crystal  symmetry  system  theory  remark  result
(111) face of bare aluminum  -  ordered monolayer of the carboxylic acid C11H5F17O2 (R-COOH → RCOO* + ½ H2, R = 1H,1H,2H,2H-perfluorodecyl), areal density 3.63 nm⁻², 1-molecule supercell  optB88-vdW on rev-vdW-DF2 geometries  not checked against measurements; noisy by about 0.05 eV  substrate workfunction (WF) before SAM deposition 4.23 eV
(0001) face of bare cobalt  -  ordered monolayer of the thiol C18H38S (R-SH → RS* + ½ H2, R = octadecyl), areal density 3.81 nm⁻², 1-molecule supercell  r2SCAN+rVV10 on rev-vdW-DF2 geometries  not checked against measurements; uncertain by about 0.2 μB  adsorption-induced change in the spin magnetic moment of the ferromagnetic slab 0.1 μB per molecule
aqueous [Sn(C6H4O2)2]²⁻ ion  -  distorted seesaw, singlet, ligand bound by 4 phenolic O; ligand, in any protonation state: catecholate  ωB97M-V/SMD//B3LYP-D4 with no outer waters  -  lowest Wiberg bond order from Sn to the ligand's phenolic O 0.37; highest Wiberg bond order from Sn to the ligand's phenolic O 0.47
amorphous In-Ga-Zn oxide (In:Ga:Zn = 1:1:4)  -  O atom (neighbours Zn at 1.96 Å (which has 4 O), Zn at 2.04 Å (4 O), Zn at 2.05 Å (4 O), In at 2.14 Å (5 O); 2.43 Å from the defect) at an O vacancy (charge +2; the missing O was bonded to 1 In and 3 Zn; nearest metals Zn at 1.8 Å, Zn at 2.0 Å, Zn at 2.2 Å, In at 2.4 Å and Ga at 3.5 Å), 1 eV broadening, energy scale calibrated to ZnO's measured peak  r2SCAN with half a core hole  not checked against measurements; a learned potential made the glass  O K-edge XAS peak cross-section (1st of 3 peaks) 1.51 Mb; X-ray absorption cross-section σ at the 2nd of 3 O K-edge peaks 0.70 Mb; σ_peak (O K-edge XAS, peak 3 of 3) 0.51 Mb
yttrium- and hydrogen-doped Hf0.5Zr0.5O2 in the nonpolar Pbcn o-phase (3.12% of cation sites and 1.56% of anion sites, respectively)  -  relaxed lattice parameters and positions (zero stress), one Zr16Hf15YO63H SQS, no configurational averaging  HSE06 on r2SCAN+rVV10 geometries  not checked against measurements  calculated energy gap (counting any defect levels) 6.08 eV
hydroxylated α-Al2O3(0001), with 15.3 bridging OH per nm²  -  reaction O-H* + (O)2Zr(NEtMe)2* → (O)3Zr(NEtMe)* + HNEtMe (later ligand exchange; following O-H* + Zr(NEtMe)4 → O-Zr(NEtMe)3* + HNEtMe and then O-H* + O-Zr(NEtMe)3* → (O)2Zr(NEtMe)2* + HNEtMe; the grafted Zr is bonded to two O and one OH of the surface), A_cell = 1.37 nm²  r2SCAN+rVV10  not checked against measurements  energy of the separated products relative to the initial state 0.21 eV; reaction energy to the separated products, at the best site found 0.14 eV; surface reaction energy before desorption of the gaseous product -0.66 eV; desorption energy E_des of the gaseous product 0.86 eV
heavily lithium-doped ZnSe (F-43m, 1.4×10²¹ dopant atoms/cm³ on 6.25% of the zinc sites)  -  periodically repeated neutral dopants, lattice constants fixed at the undoped r2SCAN values, no SOC  TASK on r2SCAN geometries  not checked against measurements  free-hole count per dopant 1
H2O2-driven aqueous oxidation of the Si-C bond of the cluster SiF3-CH2SiH3, modelling SiC or SiCO  -  stepwise oxidation mechanism, 3 additional explicit waters, etchant concentration 1 mol/L  PBE0-D3(BJ)/SMD//B3LYP-D4  this method missed its lab check  reactant-complex free energy at 25 °C, referenced to the free reactants 34.1 kJ mol⁻¹; G_rel of the intermediate (adduct, 25 °C, separated reactants as reference) 49.4 kJ mol⁻¹; Gibbs energy of the second transition state relative to the separated reactants (Si-O forms, C-O forms, Si-C breaks, O-O breaks and H transfer, 25 °C) 115.4 kJ/mol; Gibbs free energy change from the separated reactants to the product complex at 25 °C -278.8 kJ mol⁻¹
amorphous In-Zn-O with In:Zn = 5:1  -  Zn atom (neighbours O at 1.96, 2.05, 2.12 and 2.30 Å; H at 1.74 Å; nearest metal Zn at 2.82 Å; 1.74 Å from the defect) at an O vacancy holding one H (charge +1; as H on metal; the missing O was bonded to 2 In and 1 Zn; nearest metals Zn at 1.9 Å, In at 2.2 Å, In at 2.5 Å, Zn at 3.2 Å and In at 3.2 Å)  r2SCAN ΔSCF  not checked against measurements; a learned potential made the glass; without the cell's charged background, about 0.2 eV higher per unit of positive charge  Zn 2p core-level binding energy shift relative to the Zn average in the defect-free film 0.48 eV
the reaction Rh(CH2CHCHCH2)(Cp)* → Rh(CH2CHCHCH2)* + (Cp)* on Rh(111) precovered with 1.9 (Cp) per nm²  -  1.57 nm² cell  harmonic transition-state theory on rev-vdW-DF2  this method missed its lab check on clean surfaces' barriers; no saddle, as the path falls straight to the products; may be too fast, as any rise to the separated fragments isn't counted  log10 of the reactive uptake coefficient at 300 °C, excluding site blocking by the layer 0.0
the reaction HCl* → Cl* + H* on Ru/Si-terminated CsCl-type RuSi(110) precovered with 3.1 Cl per nm²  -  0.97 nm² cell  optB88-vdW//rev-vdW-DF2  the same calculation in rev-vdW-DF2 missed its lab check on clean surfaces' barriers; any barrier to entering the layer is left out  Ea,app (from the gas-phase reactant) -0.17 eV
B1 lead(II) sulfide  -  interstitial Ru (Ru_i)  HSE06  a lower state may be missing; a charge may not be stable; a further charge may be stable; this method missed its lab check  highest stable charge state 3 e
ditantalum nitride  P-31m  solute Ge atoms, chemical potentials bounded by the elemental phases or spontaneous vacancy formation, competing compounds not considered  RPBE on r2SCAN geometries  the same calculation in r2SCAN missed its lab check  activation energy for Ta-vacancy-mediated diffusion at equilibrium under Ta-rich conditions, referenced to the most stable site 4.85 eV; equilibrium Ea for Ta-vacancy-assisted diffusion from the ground-state site, N-rich 3.68 eV
CoSi2  Fm-3m  interstitial Cr  RPBE on r2SCAN geometries  -  local magnetic moment on Cr 1.49 Bohr magnetons
SiCl4 on MnP-type RhSi(011) (axes b < a < c), Si termination, precovered with 10.1 F per nm²  -  slab cell with a surface area of 1.58 nm²  RPBE//rev-vdW-DF2  the same calculation in rev-vdW-DF2 missed its lab check on clean surfaces; the surface itself rearranges; the layer rearranges into a lower form than its reference; the layer has a lower arrangement that the search missed; may include a further rebuilding of the surface  ΔE_ads (negative for stable adsorption) 0.43 eV; change in E_ads with respect to the pristine surface (positive = less strongly bound) 0.15 eV
hexagonal La2O3  P-3m1  Mn on La's site, charge -1, spin 5/2, about C3v symmetry, nucleus: O with 1 Mn at 2.08 Å and 3 La at 2.41 to 2.48 Å, 2.08 Å from the atom with the most spin, mean of 3 alike  HSE06  -  PAW-sphere p spin population of the atom 0.028 electrons
aqueous conversion of [Ga(C2H3O2)3(H2O)3] (octahedral, singlet, ligand bound by 3 carboxyl O) to [Ga(C2H3O2)3(H2O)2] (octahedral, singlet, ligand bound by 4 carboxyl O)  -  balanced by liquid water; ligand, in any protonation state: acetate  LC-ωPBE-D3(BJ)/SMD//B3LYP-D4 with no outer waters  not checked against measurements  Gibbs energy change under standard-state conditions at 25 °C -4.5 kJ mol⁻¹
the aqueous cleavage of the Al-N bond of AlF2(H2O)-NHAl(OH)2(H2O) (a cluster model of AlN) by F⁻  -  3 further explicit waters, etchant at 1 mol/L, a path on which the metal first binds the new group  r2SCAN-D4/SMD//B3LYP-D4  this method missed its lab check; the change with temperature is unreliable; the metal has fewer neighbors than in many solids, so may react far more easily than its film; the metal may hold too few waters; ωB97M-V's barriers on metals are below measured ones; forms with a further bridge, which can be much lower, were left out  log10 k (Eyring, per bond, k in s⁻¹, 80 °C, 1 M etchant) 5.8
aniline adsorbed on bare rutile GeO2(110)  -  0.93 intact molecules per nm²  r2SCAN+rVV10  -  sum of the net atomic Bader charges over the adsorbate 0.23 e; VL shift upon adsorption -1.24 eV
amorphous In-Ga-O with In:Ga = 1:5  -  Ga atom (bonded to 5 O; to 4 O without the defect; 3.07 Å from the defect) at interstitial H (charge +1; as a hydroxyl; nearest metals Ga at 2.4 Å, Ga at 2.5 Å, Ga at 2.6 Å, Ga at 2.8 Å and Ga at 3.1 Å)  LAK on r2SCAN geometries  such values missed their lab check; a learned potential made the glass; includes a lasting rearrangement of the glass  ⁷¹Ga quadrupolar coupling constant C_Q -11.4 MHz
isolated Ni adatom at the A-type step (square microfacet) of Pt(111)  -  -  RPBE  the same calculation in r2SCAN+rVV10 missed its lab check on metal adatoms  adsorption energy at the base of the step, with respect to an isolated atom (negative means binding) -4.018 eV
single Na adatom on 4H-SiC(0001) with one H bonded to each top Si atom  -  -  HSE06//r2SCAN+rVV10  the same calculation in r2SCAN+rVV10 missed its lab check on barriers; the program warned about an electronic state; may depend on the cell and k-mesh  hopping barrier along the easiest diffusion direction 0.016 eV
atomic C adsorbed on Al-terminated D023-ZrAl3(110)  -  -  r2SCAN+rVV10//rev-vdW-DF2  the same calculation in rev-vdW-DF2 missed its lab check  formation energy with CH4(g) and H2(g) as reference states 2.18 eV
P at the Σ9 (114)[1-10] symmetric tilt boundary in body-centred cubic W  -  interstitial, 1.17 solute atoms/nm²  r2SCAN + Landauer transport  this method missed its lab check on pure metals' clean boundaries; may not be converged  ΔRA relative to the clean boundary 0.1 fΩ m²; resistance-area product 1.42 fΩ m²; R̄ 55.3 %; area-normalised Landauer conductance, G/A 0.3886 ×10¹⁵ S/m²
ordered Hf0.5Zr0.5O2  Pc  Sr–C defect pair (Sr_Hf–C_O), polar orthorhombic phase, Hf and Zr in alternate (001) planes, charge -1, spin 1/2, on the O site with 2 Hf and 1 Zr at a mean 2.11 Å, about C1 symmetry, nucleus: O with 1 C at 1.45 Å, 2 Zr at 2.27 to 2.28 Å and 2 Hf at 2.28 to 2.60 Å, 1.45 Å from the atom with the most spin  HSE06  -  PAW-sphere p spin population of the atom 0.055 electrons
Ta(CH3)3Cl2(ads) → Ta(CH2)(CH3)2Cl2(ads) + H(ads) on TaSi2(10-12) (Si termination, Cl precoverage 7.9 nm⁻²)  -  slab cell with a surface area of 1.53 nm²  harmonic transition-state theory on r2SCAN+rVV10//rev-vdW-DF2  the same calculation in rev-vdW-DF2 missed its lab check on clean surfaces' barriers; the surface itself rearranges; counts from the reactant's rearranged layer; the top may be too high, as its layer is in a higher form than the reactant's; may include a further rebuilding of the surface; may be too fast, as any rise to the separated fragments isn't counted  log10 of the reactive uptake coefficient at 300 °C, excluding site blocking by the layer -22.3
amorphous Ga-Zn-O with Ga:Zn = 2:1  -  O atom (bonded to 2 Ga and 2 Zn at 1.85 to 2.36 Å), quenched sample no. 3, free of defects  HSE06 on r2SCAN geometries  such values missed their lab check; a learned potential made the glass  ¹⁷O quadrupolar coupling constant C_Q -4.41 MHz
the reaction Si2Cl6* → 2 SiCl3* on Si-terminated NbSi2(10-12) precovered with 13.7 Si per nm²  -  1.53 nm² cell  r2SCAN+rVV10//rev-vdW-DF2  the same calculation in rev-vdW-DF2 missed its lab check on clean surfaces' barriers; the layer has a lower arrangement that the search missed; the clean surface's value is doubtful; DFT didn't follow the whole path; it binds differently on the clean surface  ETS(covered) − ETS(clean), both relative to the gas phase 0.43 eV
hafnon (hafnium silicate)  -  Hf-site Mn (Mn_Hf), charge -1, spin 2, about C2v symmetry, nucleus: Mn with 6 O at 1.97 to 2.22 Å, part of the defect and with the most spin  DD-PBE0 on HSE06 geometries  transition-metal guests' couplings missed their lab check; the orbital term is left out, and may be large  A_iso(⁵⁵Mn) -157 MHz; axial hyperfine constant b(⁵⁵Mn) (A∥ = A_iso + 2b) -31.5 MHz
amorphous In-Ga-O with In:Ga = 1:2  -  O atom (neighbours Ga at 1.85 Å (which has 4 O), Ga at 1.87 Å (4 O), Ga at 1.91 Å (4 O); 2.35 Å from the defect) at an O vacancy (charge +2; the missing O was bonded to 4 Ga; nearest metals Ga at 2.1 Å, Ga at 2.1 Å, Ga at 2.1 Å, Ga at 2.2 Å and Ga at 3.3 Å), broadened by 1 eV, energy scale aligned to the experimental peak of ZnO  r2SCAN with half a core hole  not checked against measurements; a learned potential made the glass  O K-edge XAS peak cross-section (1st of 4 peaks) 1.09 Mb; X-ray absorption cross-section σ at the 2nd of 4 O K-edge peaks 1.02 Mb; σ_peak (O K-edge XAS, peak 3 of 4) 0.71 Mb; maximum cross-section of the 4th of 4 peaks in the O K-edge absorption spectrum 0.46 Mb
rocksalt-structured AlN with 16.7% of its cation sites taken by Mg and 16.7% by Ge  -  relaxed lattice parameters and positions (zero stress), one Al32Mg8Ge8N48 SQS, no configurational averaging  HSE06 on r2SCAN+rVV10 geometries  the same calculation in r2SCAN+rVV10 missed its lab check  ΔE vs. wurtzite (B4) 341.7 meV per formula unit
interstitial O in amorphous In-Ga-Zn oxide (In:Ga:Zn = 4:1:1)  -  at a site where it rests at charge 0 as a peroxide ion, with O bonded to Zn at 2.08 Å, In at 2.16 Å, and O bonded to In at 2.18 Å, In at 2.31 Å, Zn at 2.36 Å  r2SCAN  a learned potential made the glass; not checked against measurements, and a related check on crystals missed; a single hole may be bound too weakly; one site in one model  Ec − ε(-/2-) 0.81 eV; ε(-/2-) − Ev 0.34 eV